First-principles data

Q: What does r2SCAN give for a Ga atom (neighbours O at 1.85, 1.86, 1.87 and 1.90 Å; nearest metal Zn at 3.00 Å; 4.74 Å from the defect) at an O vacancy (charge +1; the missing O was bonded to 1 Ga and 2 Zn; nearest metals Ga at 1.8 Å, Zn at 2.0 Å, Zn at 2.4 Å, Zn at 3.5 Å and Zn at 3.7 Å) in amorphous InGaZnO_x (In/Ga/Zn molar ratio 1/1/2) (remark: a learned potential made the glass; this form is never the stable one in HSE06)?
A: The local s spin magnetization inside the PAW sphere is 0.001 electrons, the p-orbital spin population in the atom's PAW sphere is 0.001 electrons and the d-orbital spin population in the atom's PAW sphere is 0.001 electrons.

Q: What does r2SCAN give for a Ga atom (neighbours O at 1.83, 1.84, 1.86 and 1.88 Å; nearest metal In at 2.99 Å; 5.71 Å from the defect) at interstitial H (charge 0; as a hydroxyl; nearest metals Ga at 2.4 Å, Ga at 2.6 Å, In at 2.7 Å, In at 2.8 Å and Ga at 2.8 Å) in amorphous oxide of In and Ga in the atomic ratio 1:1 (remark: a learned potential made the glass; this form is never the stable one in HSE06)?
A: The local s spin magnetization inside the PAW sphere is 0.003 electrons, the p-orbital spin population in the atom's PAW sphere is 0.003 electrons and the d-orbital spin population in the atom's PAW sphere is 0.001 electrons.

Q: What does HSE06 on r2SCAN geometries give for a Zn atom (neighbours O at 1.92, 2.00, 2.01 and 2.05 Å; nearest metal Ga at 2.99 Å; 2.05 Å from the defect) at an O vacancy holding one H (charge 0; as H on metal; the missing O was bonded to 1 Ga and 3 Zn; nearest metals Zn at 1.7 Å, Ga at 1.8 Å, Zn at 2.0 Å, In at 3.2 Å and Ga at 3.5 Å) in amorphous InGaZnO_x (In/Ga/Zn molar ratio 3/2/1) (remark: a learned potential made the glass; this form is never the stable one in HSE06)?
A: The local s spin magnetization inside the PAW sphere is -0.002 electrons, the p-orbital spin population in the atom's PAW sphere is -0.001 electrons and the d-orbital spin population in the atom's PAW sphere is 0.005 electrons.

Q: What does r2SCAN give for an O atom (neighbours Ga at 1.91 Å (which has 3 O), Ga at 1.92 Å (4 O), Zn at 2.05 Å (6 O), Zn at 2.06 Å (4 O); 3.07 Å from the defect) at an O vacancy holding one H (charge 0; as H on metal; the missing O was bonded to 3 In and 1 Ga; nearest metals Ga at 1.8 Å, In at 2.4 Å, In at 2.5 Å, In at 2.6 Å and Ga at 3.4 Å) in amorphous InGaZnO_x (In/Ga/Zn molar ratio 2/1/2) (remark: a learned potential made the glass; it may ionize in a larger cell; this form is never the stable one in HSE06)?
A: The local s spin magnetization inside the PAW sphere is 0.005 electrons and the p-orbital spin population in the atom's PAW sphere is 0.044 electrons.

Task: estimate the HSE06 on r2SCAN geometries result for a Ga atom (neighbours O at 1.86, 1.88, 1.88, 2.10 and 2.12 Å; nearest metal Ga at 2.88 Å; 5.93 Å from the defect) at an O vacancy holding one H (charge 0; as H on metal; the missing O was bonded to 2 Ga; nearest metals Ga at 1.8 Å, Ga at 2.5 Å, Zn at 2.7 Å, Ga at 2.8 Å and Zn at 3.0 Å) in amorphous InGaZnO_x (In/Ga/Zn molar ratio 1/4/1) (remark: a learned potential made the glass; this form is never the stable one in HSE06).
Answer: local s spin magnetization inside the PAW sphere 0.003 electrons, p-orbital spin population in the atom's PAW sphere 0.003 electrons and d-orbital spin population in the atom's PAW sphere 0.001 electrons

Q: What does r2SCAN give for a Zn atom (neighbours O at 2.00, 2.06, 2.13 and 2.17 Å; H at 1.85 Å; nearest metal Ga at 3.01 Å; 1.85 Å from the defect) at interstitial H (charge 0; as H on metal; nearest metals Zn at 1.9 Å, Zn at 2.5 Å, Ga at 2.5 Å, Zn at 2.7 Å and Ga at 3.0 Å) in amorphous In-Ga-Zn oxide (In:Ga:Zn = 1:3:2) (remark: a learned potential made the glass; the structure isn't a minimum in HSE06; this form is never the stable one in HSE06)?
A: The local s spin magnetization inside the PAW sphere is -0.004 electrons, the p-orbital spin population in the atom's PAW sphere is 0.013 electrons and the d-orbital spin population in the atom's PAW sphere is 0.047 electrons.

Task: estimate the LAK on r2SCAN geometries result for an O atom (neighbours Ga at 1.93 Å (which has 3 O), Zn at 1.97 Å (4 O), Ga at 2.05 Å (5 O), In at 2.25 Å (5 O); 2.41 Å from the defect) at an O vacancy holding one H (charge 0; as H on metal; the missing O was bonded to 1 In and 2 Ga; nearest metals Ga at 1.8 Å, Ga at 1.9 Å, In at 2.2 Å, Ga at 3.5 Å and Ga at 3.8 Å) in amorphous In-Ga-Zn oxide (In:Ga:Zn = 2:3:1) (remark: a learned potential made the glass; this form is never the stable one in HSE06).
Answer: local s spin magnetization inside the PAW sphere 0.005 electrons and p-orbital spin population in the atom's PAW sphere 0.039 electrons

Task: estimate the r2SCAN result for a Ga atom (neighbours O at 1.83, 1.85 and 1.90 Å; nearest metal Ga at 3.15 Å; 1.72 Å from the defect) at an O vacancy (charge +1; the missing O was bonded to 3 Ga; nearest metals Ga at 1.7 Å, Ga at 1.8 Å, Ga at 2.3 Å, Ga at 2.7 Å and Ga at 3.4 Å) in amorphous In-Ga oxide (In:Ga = 1:5) (remark: a learned potential made the glass; the structure isn't a minimum in HSE06; this form is never the stable one in HSE06).
Answer: local s spin magnetization inside the PAW sphere 0.040 electrons, p-orbital spin population in the atom's PAW sphere 0.054 electrons and d-orbital spin population in the atom's PAW sphere 0.013 electrons

Task: estimate the HSE06 on r2SCAN geometries result for a Ga atom (neighbours O at 1.82, 1.83 and 1.86 Å; nearest metal Zn at 3.18 Å; 1.84 Å from the defect) at an O vacancy (charge +1; the missing O was bonded to 2 Ga and 1 Zn; nearest metals Ga at 1.8 Å, Ga at 2.0 Å, Zn at 2.5 Å, Zn at 3.1 Å and In at 3.3 Å) in a-InGaZnO4 obtained at a quenching rate of 270 K ps⁻¹ (remark: a learned potential made the glass; this form is never the stable one in HSE06).
Answer: local s spin magnetization inside the PAW sphere 0.044 electrons, p-orbital spin population in the atom's PAW sphere 0.064 electrons and d-orbital spin population in the atom's PAW sphere 0.009 electrons

Q: What does LAK on r2SCAN geometries give for an In atom (neighbours O at 2.08, 2.14, 2.21, 2.23, 2.26 and 2.35 Å; nearest metal Zn at 3.11 Å; 5.01 Å from the defect) at an O vacancy holding one H (charge 0; as H on metal; the missing O was bonded to 4 In; nearest metals In at 2.1 Å, In at 2.1 Å, In at 2.6 Å, In at 2.6 Å and In at 2.9 Å) in amorphous InGaZnO_x (In/Ga/Zn molar ratio 3/1/1) (remark: a learned potential made the glass; it may ionize in a larger cell; this form is never the stable one in HSE06)?
A: The local s spin magnetization inside the PAW sphere is 0.005 electrons, the p-orbital spin population in the atom's PAW sphere is 0.002 electrons and the d-orbital spin population in the atom's PAW sphere is 0.000 electrons.

Q: What does HSE06 on r2SCAN geometries give for an In atom (neighbours O at 2.12, 2.18, 2.20, 2.20, 2.21 and 2.30 Å; nearest metal Zn at 3.11 Å; 6.17 Å from the defect) at an O vacancy holding one H (charge 0; as H on metal; the missing O was bonded to 1 In and 2 Ga; nearest metals Ga at 1.9 Å, In at 2.1 Å, Ga at 2.6 Å, Zn at 2.7 Å and In at 3.3 Å) in amorphous InGaZnO_x (In/Ga/Zn molar ratio 1/2/1) (remark: a learned potential made the glass; this form is never the stable one in HSE06)?
A: The local s spin magnetization inside the PAW sphere is 0.002 electrons, the p-orbital spin population in the atom's PAW sphere is 0.001 electrons and the d-orbital spin population in the atom's PAW sphere is 0.001 electrons.

Q: What does r2SCAN give for a Zn atom (neighbours O at 1.90, 1.95, 2.11 and 2.36 Å; H at 1.62 Å; nearest metal Zn at 2.83 Å; 1.62 Å from the defect) at interstitial H (charge 0; as H on metal; nearest metals Zn at 1.6 Å, Zn at 1.7 Å, Ga at 2.6 Å, Zn at 2.7 Å and Zn at 2.9 Å) in amorphous oxide of Ga and Zn in the atomic ratio 1:2 (remark: a learned potential made the glass; the structure isn't a minimum in HSE06; this form is never the stable one in HSE06)?
A: The local s spin magnetization inside the PAW sphere is 0.006 electrons, the p-orbital spin population in the atom's PAW sphere is 0.010 electrons and the d-orbital spin population in the atom's PAW sphere is 0.049 electrons.

Task: estimate the HSE06 on r2SCAN geometries result for an In atom (neighbours O at 2.08, 2.10, 2.11, 2.11 and 2.32 Å; nearest metal Ga at 3.02 Å; 2.17 Å from the defect) at an O vacancy (charge +1; the missing O was bonded to 4 In; nearest metals In at 2.2 Å, In at 2.3 Å, In at 2.3 Å, Ga at 3.3 Å and Ga at 3.6 Å) in amorphous oxide of In and Ga in the atomic ratio 1:2 (remark: a learned potential made the glass; it may ionize in a larger cell; this form is never the stable one in HSE06).
Answer: local s spin magnetization inside the PAW sphere 0.014 electrons, p-orbital spin population in the atom's PAW sphere 0.003 electrons and d-orbital spin population in the atom's PAW sphere 0.001 electrons

Task: estimate the r2SCAN result for a Zn atom (neighbours O at 1.91, 1.95 and 1.95 Å; nearest metal Zn at 2.77 Å; 3.96 Å from the defect) at an O vacancy holding one H (charge 0; as H on metal; the missing O was bonded to 4 Zn; nearest metals Zn at 1.8 Å, Zn at 1.8 Å, Zn at 2.2 Å, Zn at 2.7 Å and Zn at 3.3 Å) in amorphous oxide of Ga and Zn in the atomic ratio 1:5 (remark: a learned potential made the glass; it may ionize in a larger cell; this form is never the stable one in HSE06).
Answer: local s spin magnetization inside the PAW sphere 0.040 electrons, p-orbital spin population in the atom's PAW sphere 0.048 electrons and d-orbital spin population in the atom's PAW sphere 0.012 electrons

Task: estimate the HSE06 on r2SCAN geometries result for a Ga atom (neighbours O at 1.91, 1.92, 1.99 and 2.16 Å; nearest metal Ga at 2.98 Å; 2.01 Å from the defect) with the most spin in its sphere at an O vacancy holding one H (charge 0; as H on metal; the missing O was bonded to 3 Ga; nearest metals Ga at 1.9 Å, Ga at 2.0 Å, Ga at 2.4 Å, Ga at 3.4 Å and Ga at 3.6 Å) in Ga2O3 in the amorphous phase (remark: a learned potential made the glass; it may ionize in a larger cell; this form is never the stable one in HSE06).
Answer: local s spin magnetization inside the PAW sphere 0.230 electrons, p-orbital spin population in the atom's PAW sphere 0.080 electrons and d-orbital spin population in the atom's PAW sphere 0.005 electrons

Task: estimate the HSE06 on r2SCAN geometries result for a Ga atom (neighbours O at 1.79, 1.83 and 1.86 Å; nearest metal Zn at 2.69 Å; 1.68 Å from the defect) with the most spin in its sphere at an O vacancy (charge +1; the missing O was bonded to 2 Ga and 1 Zn; nearest metals Ga at 1.7 Å, Ga at 1.9 Å, Zn at 2.6 Å, Zn at 2.8 Å and Ga at 3.3 Å) in amorphous oxide of Ga and Zn in the atomic ratio 1:1 (remark: a learned potential made the glass; it may ionize in a larger cell; this form is never the stable one in HSE06).
Answer: local s spin magnetization inside the PAW sphere 0.077 electrons, p-orbital spin population in the atom's PAW sphere 0.085 electrons and d-orbital spin population in the atom's PAW sphere 0.014 electrons